{"formula": "RhPd", "sg": "P4/mmm", "case": "-3.6% uniaxial strain along [110]", "xc": "DFT-PBEsol", "density of states within about 0.2 eV of the Fermi level [states/eV per atom]": 1.833, "mean Fermi velocity [10⁵ m/s]": 3.437, "energy relative to the unstrained cell [meV/atom]": 12.02, "uniaxial stress, positive in tension [GPa]": -6.943}
{"formula": "molybdenum cobalt nickel silicide Mo₂CoNiSi₂", "sg": "R-3m", "case": "+2% biaxial strain in the (0001) plane", "xc": "DFT-r2SCAN", "density of states within about 0.2 eV of the Fermi level [states/eV per atom]": 0.531}
{"formula": "titanium niobium carbide TiNbC₂", "sg": "P4/mmm", "xc": "DFT-PBEsol", "density of states within about 0.2 eV of the Fermi level [states/eV per atom]": 0.317, "mean Fermi velocity [10⁵ m/s]": 6.275, "shear modulus (Hill average) [GPa]": 220.0, "Young's modulus (Hill average) [GPa]": 529.0, "elastic constant C11 [GPa]": 575.3, "elastic constant C12 [GPa]": 196.4}
{"formula": "rhodium silver boride Rh₃AgB₄", "sg": "Pmm2", "xc": "AM05", "density of states within about 0.2 eV of the Fermi level [states/eV per atom]": 0.609}
{"formula": "cubic CaFeO₃", "xc": "MS2", "density of states within about 0.2 eV of the Fermi level [states/eV per atom]": 0.214, "spin polarisation near the Fermi level [%]": -34.32}
{"formula": "C15b Laves phase MgCu₄Sn", "case": "-1% uniaxial strain along [110]", "xc": "DFT-PBEsol", "density of states within about 0.2 eV of the Fermi level [states/eV per atom]": 0.151, "energy relative to the unstrained cell [meV/atom]": 0.835, "uniaxial stress, positive in tension [GPa]": -1.755}
{"formula": "Cd", "sg": "Fm-3m", "xc": "DFT-PBEsol", "density of states within about 0.2 eV of the Fermi level [states/eV per atom]": 0.358, "elastic constant C11 [GPa]": 84.69, "elastic constant C12 [GPa]": 45.72, "elastic constant C44 [GPa]": -0.80}
{"formula": "intermetallic RuCoNi", "sg": "P2₁/m", "xc": "SCAN", "density of states within about 0.2 eV of the Fermi level [states/eV per atom]": 1.001, "spin polarisation near the Fermi level [%]": -9.50, "largest spin moment on one atom [μB]": 1.757}
{"formula": "tungsten niobium oxide WNbO₄", "sg": "P-6m2", "xc": "vdW-DF2", "density of states within about 0.2 eV of the Fermi level [states/eV per atom]": 0.429}
{"formula": "intermetallic Hf₂RuNi", "sg": "P4/mmm", "xc": "DFT-PBE", "density of states within about 0.2 eV of the Fermi level [states/eV per atom]": 0.717, "mean Fermi velocity [10⁵ m/s]": 3.993}
{"formula": "Pb₅C₄Ge", "sg": "Imm2", "xc": "WC", "density of states within about 0.2 eV of the Fermi level [states/eV per atom]": 0.108}
{"formula": "intermetallic RuPt", "sg": "P-6m2", "case": "at 2 GPa", "xc": "DFT-r2SCAN", "density of states within about 0.2 eV of the Fermi level [states/eV per atom]": 1.327, "mean Fermi velocity [10⁵ m/s]": 3.683}
{"formula": "tantalum chromium vanadium carbide Ta₃CrVC₅", "sg": "R3m", "xc": "DFT-PBE", "remark": "doubtful", "density of states within about 0.2 eV of the Fermi level [states/eV per atom]": 0.410, "largest spin moment on one atom [μB]": 1.838}
{"formula": "AgCrSeTe", "sg": "R3m", "case": "at 4 GPa", "xc": "RPBE", "density of states within about 0.2 eV of the Fermi level [states/eV per atom]": 0.335, "mean Fermi velocity [10⁵ m/s]": 3.880, "spin polarisation near the Fermi level [%]": 96.28, "largest spin moment on one atom [μB]": 3.217}
{"formula": "SnGeN2", "sg": "I-42d", "xc": "DFT-PBEsol", "density of states within about 0.2 eV of the Fermi level [states/eV per atom]": 0.028}
{"formula": "intermetallic Ru₃Pt", "sg": "Imm2", "xc": "WC", "density of states within about 0.2 eV of the Fermi level [states/eV per atom]": 1.070, "mean Fermi velocity [10⁵ m/s]": 3.936}
{"formula": "intermetallic NiPt₂", "sg": "Fm-3m", "xc": "DFT-PBE", "density of states within about 0.2 eV of the Fermi level [states/eV per atom]": 1.325, "mean Fermi velocity [10⁵ m/s]": 2.214, "spin polarisation near the Fermi level [%]": -42.73, "largest spin moment on one atom [μB]": 0.850}
{"formula": "intermetallic NbWCo₄", "sg": "F-43m", "case": "-1.5% uniaxial strain along [001]", "xc": "DFT-PBEsol", "density of states within about 0.2 eV of the Fermi level [states/eV per atom]": 1.708, "energy relative to the unstrained cell [meV/atom]": 2.389, "uniaxial stress, positive in tension [GPa]": -4.328}
{"formula": "Pt6GeSi2", "sg": "P-62m", "xc": "PBEsol+SOC", "density of states within about 0.2 eV of the Fermi level [states/eV per atom]": 0.225}
{"formula": "intermetallic PrHg₂", "sg": "P6/mmm", "xc": "DFT-PBE", "remark": "not the ground state", "density of states within about 0.2 eV of the Fermi level [states/eV per atom]": 1.908, "mean Fermi velocity [10⁵ m/s]": 1.596, "spin polarisation near the Fermi level [%]": 78.53, "largest spin moment on one atom [μB]": 2.254}
{"formula": "CrBi₂S₂Te₂", "case": "2D sheet", "xc": "DFT-PBEsol", "density of states within about 0.2 eV of the Fermi level [states/eV per atom]": 0.553, "spin polarisation near the Fermi level [%]": 99.94, "largest spin moment on one atom [μB]": 3.337}
{"formula": "hafnium chromium nitride Hf₂CrN₃", "sg": "P-3m1", "xc": "revPBE", "remark": "not the ground state", "density of states within about 0.2 eV of the Fermi level [states/eV per atom]": 0.321, "spin polarisation near the Fermi level [%]": -9.93, "largest spin moment on one atom [μB]": 1.960}
{"formula": "Ti₂CCl₂", "sg": "P-3m1", "xc": "r2SCAN+rVV10", "density of states within about 0.2 eV of the Fermi level [states/eV per atom]": 0.294}
{"formula": "hafnium zirconium tungsten nitride HfZr₂WN₄", "sg": "P3m1", "case": "at 4.5 GPa", "xc": "DFT-PBE", "density of states within about 0.2 eV of the Fermi level [states/eV per atom]": 0.437}
{"formula": "Heusler LiAg2Sn", "sg": "Fm-3m", "xc": "optB88-vdW", "density of states within about 0.2 eV of the Fermi level [states/eV per atom]": 0.241, "mean Fermi velocity [10⁵ m/s]": 11.48}
{"formula": "intermetallic MoGa", "sg": "Cmcm", "xc": "LAK", "density of states within about 0.2 eV of the Fermi level [states/eV per atom]": 0.709, "mean Fermi velocity [10⁵ m/s]": 3.975}
{"formula": "Hf2InC", "sg": "P63/mmc", "case": "on the lattice of Nb2InC", "xc": "DFT-PBE", "density of states within about 0.2 eV of the Fermi level [states/eV per atom]": 0.260}
{"formula": "tantalum molybdenum selenide TaMoSe₄", "sg": "P-6m2", "xc": "DFT-r2SCAN", "density of states within about 0.2 eV of the Fermi level [states/eV per atom]": 0.399}
{"formula": "scandium indium oxide ScInO₃", "sg": "Pm-3m", "xc": "DFT-PBEsol", "density of states within about 0.2 eV of the Fermi level [states/eV per atom]": 0.518, "shear modulus (Hill average) [GPa]": 40.43, "Young's modulus (Hill average) [GPa]": 110.6, "elastic constant C11 [GPa]": 260.6, "elastic constant C12 [GPa]": 78.03, "elastic constant C44 [GPa]": 21.75}
{"formula": "intermetallic Sc₂Ga", "sg": "P6₃/mmc", "xc": "LDA (VWN)", "density of states within about 0.2 eV of the Fermi level [states/eV per atom]": 1.460}
{"formula": "Hf2TiCN2", "sg": "Imm2", "case": "+2.25% biaxial strain in the (001) plane", "xc": "LAK", "density of states within about 0.2 eV of the Fermi level [states/eV per atom]": 0.317}
{"formula": "Au2Na", "sg": "Fd-3m", "case": "+1.5% uniaxial strain along [110]", "xc": "DFT-PBE", "density of states within about 0.2 eV of the Fermi level [states/eV per atom]": 0.246, "energy relative to the unstrained cell [meV/atom]": 1.093, "uniaxial stress, positive in tension [GPa]": 1.169}